| Compound | Symmetry | Case | Method | Remark | Result | experiment |
|---|---|---|---|---|---|---|
| zinc silicate-II | - | - | DFT-r2SCAN | - | strong-absorption edge at α = 10 × 10⁴ cm⁻¹ 5.013 eV; reflectance R at λ = 589 nm 8.048 %; n at 589 nm 1.792; extinction coefficient at 589 nm 0.000; n at 193 nm 1.951; extinction coefficient at 193 nm 0.268 | Zn2SiO4 (willemite, R-3): refractive index 1.69 (at 589 nm) |
| Au4InSi | P-1 | neutral Au vacancy (site 3 of 4), 36-atom cell, from the pure elements | DFT-PBEsol | doubtful: a reported test of magnetic order or of stability may not show what is said of it | E_form 0.47 eV | - |
| F3 O1 Os1 | Cmcm | sheet, N = 2 layers | rVV10 | - | cleavage energy Ecl 0.55 J/m2 | - |
| ordered SnS₀.₇₅SeTe₀.₂₅ | Pm | neutral Sn vacancy defect (Vac_Sn) (next to 4 S and 2 Se), 24-atom host supercell | HSE06+D3(BJ) | - | theoretical largest gap near EF 0.683 eV; theoretical energy gap between occupied and unoccupied states 0.683 eV | - |
| Al3 In1 N6 Sc2 | P3̄m1 | neutral native N interstitial (Nᵢ), 48-atom supercell, referenced to the pure elements | DFT-r2SCAN | - | E_form 4.36 eV | - |
| ordered Ba₀.₅Ca₀.₅RuO₄ | R3̄ | - | r2SCAN+D3(BJ)-ATM | - | maximum atom-resolved spin moment 0.920 μ_B | - |
| Ca1 Ge2 Ni1 Si1 | I4mm | - | MACE-MPA-0 (machine-learned potential) | - | E_f -0.45 eV per atom | - |
| Hf1 O6 Sn1 Sr2 | I4/m | (100) surface plane, d_slab = 8.5 Å | SevenNet-0 (machine-learned potential) | - | specific surface energy 1.10 J/m2 | - |
| ordered Mg₀.₂₅Cd₀.₇₅S₀.₇₅Te₀.₂₅ | Cm | neutral S vacancy defect (Vac_S) (site 4 of 6), 32-atom supercell, referenced to the pure elements | DFT-r2SCAN | - | E_form 2.95 eV | - |
| B2 Mo3 | P4/mbm | Zn-on-Mo substitution (Zn_Mo) (6-fold site), 1-in-18 replacement | DFT-PBEsol | - | substitutional energy 2.13 eV | - |
| Al3 V2 | P4₁32 | (001) surface plane, d_slab = 6.6 Å | r2SCAN+D3(BJ)-ATM | - | work function Φ 4.26 eV | - |
| Sb3 Te2 | R3̄m | (101̄1) surface plane, d_slab = 10.9 Å | vdW-DF-C09 | - | electronic density of states near the Fermi level (within about 0.2 eV) 0.342 states/eV per atom | - |